Q: What does r2SCAN+rVV10 give for adsorbed HF on a bare monoclinic ZrO2 (-111) surface (molecularly adsorbed at 0.75 per nm²) (remark: at best metastable, as a reacted form is lower in r2SCAN+rVV10)?
A: The length of the shortest adsorbate-to-surface F-Zr bond is 2.45 Å, the shortest F-H···O hydrogen bond length, from adsorbate H to acceptor O is 1.52 Å and the largest adsorption-induced change in F-H bond length is 0.069 Å.